We ran rev-vdW-DF2 on *CH$_3$NH$_2$ → *CH$_3$ + *NH$_2$ on the Al-terminated (110) facet of Al$_3$Ta and found that its breaking C-N bond distance at the TS is 2.30 Å, its magnitude of the TS imaginary frequency with the slab atoms held fixed is 556 cm-1, its net Bader charge on the adsorbate in the activated complex is -0.62 e and its change in forward activation energy on including zero-point energy is -0.21 eV.
We ran rev-vdW-DF2 on the elementary step CHNCH$_2$CH$_2$N* → NCH$_2$CH$_2$N* + CH* on NiAl(110) with mixed Al/Ni termination and found that its breaking C-N bond distance at the TS is 1.88 Å, its magnitude of the TS imaginary frequency with the slab atoms held fixed is 416 cm-1, its net Bader charge on the adsorbate in the activated complex is -3.12 e and its change in forward activation energy on including zero-point energy is -0.10 eV.
We ran rev-vdW-DF2 on the elementary step CH$_2$N* + * → CH$_2$* + N* on CoSi$_2$(111) with Si termination and found that its breaking C-N bond distance at the TS is 2.29 Å, its magnitude of the TS imaginary frequency with the slab atoms held fixed is 226 cm-1, its net Bader charge on the adsorbate in the activated complex is -2.00 e and its change in forward activation energy on including zero-point energy is -0.08 eV.
When CH$_3$C(N)N* → CH$_3$CN* + N* on Co(0001) is calculated with rev-vdW-DF2 (remark: the program warned about an electronic state), the breaking C-N bond distance at the TS is 1.96 Å, the magnitude of the TS imaginary frequency with the slab atoms held fixed is 399 cm-1, the net Bader charge on the adsorbate in the activated complex is -1.22 e and the change in forward activation energy on including zero-point energy is -0.06 eV.
When the reaction CCN* → C2* + N* on Si-terminated tetragonal WSi2(112) is calculated with rev-vdW-DF2 (remark: a much lower path may exist), the breaking C-N bond distance at the TS is 2.07 Å, the magnitude of the TS imaginary frequency with the slab atoms held fixed is 251 cm-1, the net Bader charge on the adsorbate in the activated complex is -4.16 e and the change in forward activation energy on including zero-point energy is -0.06 eV.
When the elementary step CHNH$_2$* → NH$_2$* + CH* on CoSi(100) with mixed Co/Si termination is calculated with rev-vdW-DF2, the breaking C-N bond distance at the TS is 2.09 Å, the magnitude of the TS imaginary frequency with the slab atoms held fixed is 424 cm-1, the net Bader charge on the adsorbate in the activated complex is -1.41 e and the change in forward activation energy on including zero-point energy is -0.13 eV.
When HCN* → CH* + N* on Ru(10$\bar{1}$1) is calculated with rev-vdW-DF2, the breaking C-N bond distance at the TS is 1.80 Å, the magnitude of the TS imaginary frequency with the slab atoms held fixed is 477 cm-1, the net Bader charge on the adsorbate in the activated complex is -1.12 e and the change in forward activation energy on including zero-point energy is -0.07 eV.
When the reaction CH3NCH* → CH3N* + CH* on Al-terminated Al3Ti(110) is calculated with rev-vdW-DF2, the breaking C-N bond distance at the TS is 1.87 Å, the magnitude of the TS imaginary frequency with the slab atoms held fixed is 470 cm-1, the net Bader charge on the adsorbate in the activated complex is -2.50 e and the change in forward activation energy on including zero-point energy is -0.08 eV.
We ran rev-vdW-DF2 on the fragmentation CHNH(a) → CH(a) + NH(a) on (210)-oriented TiSi with silicon termination (axis convention b < c < a) and found that its breaking C-N bond distance at the TS is 1.82 Å, its magnitude of the TS imaginary frequency with the slab atoms held fixed is 495 cm-1, its net Bader charge on the adsorbate in the activated complex is -1.84 e and its change in forward activation energy on including zero-point energy is -0.10 eV.
When CN* -> C* + N* on Si-terminated NiSi$_2$(111) is calculated with rev-vdW-DF2 (remark: the surface itself rearranges; a much lower path may exist), the breaking C-N bond distance at the TS is 2.02 Å, the magnitude of the TS imaginary frequency with the slab atoms held fixed is 376 cm-1, the net Bader charge on the adsorbate in the activated complex is -3.08 e and the change in forward activation energy on including zero-point energy is -0.05 eV.
When the fragmentation of surface-bound CHNH$_2$ into surface-bound NH$_2$ and CH on the silicon-terminated (10$\bar{1}$1) face of MoSi$_2$ in its hexagonal form is calculated with rev-vdW-DF2, the breaking C-N bond distance at the TS is 2.16 Å, the magnitude of the TS imaginary frequency with the slab atoms held fixed is 373 cm-1, the net Bader charge on the adsorbate in the activated complex is -1.42 e and the change in forward activation energy on including zero-point energy is -0.11 eV.
We ran rev-vdW-DF2 on the dissociation of adsorbed CH$_2$NH$_2$ to adsorbed CH$_2$ and NH$_2$ on N-terminated ε-TaN(10$\bar{1}$1) and found that its breaking C-N bond distance at the TS is 2.05 Å, its magnitude of the TS imaginary frequency with the slab atoms held fixed is 446 cm-1, its net Bader charge on the adsorbate in the activated complex is -0.76 e and its change in forward activation energy on including zero-point energy is -0.15 eV.
When the elementary step CH$_2$N* → CH$_2$* + N* at the Ni/Si-terminated (111) surface of NiSi is calculated with rev-vdW-DF2, the breaking C-N bond distance at the TS is 2.49 Å, the magnitude of the TS imaginary frequency with the slab atoms held fixed is 247 cm-1, the net Bader charge on the adsorbate in the activated complex is -2.47 e and the change in forward activation energy on including zero-point energy is -0.12 eV.
When the elementary step CH$_3$C(CH$_2$)(CH$_3$)NH$_2$* → CH$_3$C(CH$_2$)CH$_3$* + NH$_2$* on TiN(100) with mixed N/Ti termination is calculated with rev-vdW-DF2, the breaking C-N bond distance at the TS is 2.24 Å, the magnitude of the TS imaginary frequency with the slab atoms held fixed is 270 cm-1, the net Bader charge on the adsorbate in the activated complex is -0.58 e and the change in forward activation energy on including zero-point energy is -0.11 eV.
When the elementary step CHNH$_2$* + * → NH$_2$* + CH* on Mo(111) is calculated with rev-vdW-DF2, the breaking C-N bond distance at the TS is 1.96 Å, the magnitude of the TS imaginary frequency with the slab atoms held fixed is 442 cm-1, the net Bader charge on the adsorbate in the activated complex is -0.96 e and the change in forward activation energy on including zero-point energy is -0.08 eV.
We ran rev-vdW-DF2 on the elementary step CH$_2$NH$_2$* → CH$_2$* + NH$_2$* on HfN(100) with mixed Hf/N termination (remark: the program warned about an electronic state) and found that its breaking C-N bond distance at the TS is 2.35 Å, its magnitude of the TS imaginary frequency with the slab atoms held fixed is 332 cm-1, its net Bader charge on the adsorbate in the activated complex is -1.00 e and its change in forward activation energy on including zero-point energy is -0.18 eV.
When the reaction CCN* → C2* + N* on Rh(211) is calculated with rev-vdW-DF2, the breaking C-N bond distance at the TS is 1.78 Å, the magnitude of the TS imaginary frequency with the slab atoms held fixed is 458 cm-1, the net Bader charge on the adsorbate in the activated complex is -1.10 e and the change in forward activation energy on including zero-point energy is -0.05 eV.
When the reaction CHNH* → CH* + NH* on Si/Ti-terminated C54-TiSi2(131) (axes a < b < c) is calculated with rev-vdW-DF2, the breaking C-N bond distance at the TS is 2.12 Å, the magnitude of the TS imaginary frequency with the slab atoms held fixed is 424 cm-1, the net Bader charge on the adsorbate in the activated complex is -2.21 e and the change in forward activation energy on including zero-point energy is -0.13 eV.
When the elementary step CH$_3$C(C)(CH$_3$)NH$_2$* + * → CH$_3$C(C)CH$_3$* + NH$_2$* on Ir(111) is calculated with rev-vdW-DF2, the breaking C-N bond distance at the TS is 2.55 Å, the magnitude of the TS imaginary frequency with the slab atoms held fixed is 187 cm-1, the net Bader charge on the adsorbate in the activated complex is -0.31 e and the change in forward activation energy on including zero-point energy is -0.17 eV.
We ran rev-vdW-DF2 on the reaction HCN* → CH* + N* on Si-terminated TaSi2(10-12) and found that its breaking C-N bond distance at the TS is 1.96 Å, its magnitude of the TS imaginary frequency with the slab atoms held fixed is 473 cm-1, its net Bader charge on the adsorbate in the activated complex is -2.82 e and its change in forward activation energy on including zero-point energy is -0.07 eV.
We ran rev-vdW-DF2 on the elementary step CH$_2$N* → CH$_2$* + N* at the Al/Co-terminated (110) surface of CoAl and found that its breaking C-N bond distance at the TS is 2.07 Å, its magnitude of the TS imaginary frequency with the slab atoms held fixed is 375 cm-1, its net Bader charge on the adsorbate in the activated complex is -2.09 e and its change in forward activation energy on including zero-point energy is -0.14 eV.
When the reaction CH3NH* → CH3* + NH* on Ru/Si-terminated CsCl-type RuSi(110) is calculated with rev-vdW-DF2, the breaking C-N bond distance at the TS is 1.95 Å, the magnitude of the TS imaginary frequency with the slab atoms held fixed is 589 cm-1, the net Bader charge on the adsorbate in the activated complex is -0.83 e and the change in forward activation energy on including zero-point energy is -0.10 eV.
We ran rev-vdW-DF2 on the reaction CH3NH* → CH3* + NH* on Si/Ti-terminated Ti5Si3(0001) (remark: the program warned about an electronic state) and found that its breaking C-N bond distance at the TS is 1.95 Å, its magnitude of the TS imaginary frequency with the slab atoms held fixed is 576 cm-1, its net Bader charge on the adsorbate in the activated complex is -0.91 e and its change in forward activation energy on including zero-point energy is -0.11 eV.
We ran rev-vdW-DF2 on the elementary step CH$_3$N(CH$_2$)CH$_2$* → CH$_3$NCH$_2$* + CH$_2$* on Al$_3$Sc(111) with mixed Al/Sc termination and found that its breaking C-N bond distance at the TS is 2.08 Å, its magnitude of the TS imaginary frequency with the slab atoms held fixed is 471 cm-1, its net Bader charge on the adsorbate in the activated complex is -2.02 e and its change in forward activation energy on including zero-point energy is -0.15 eV.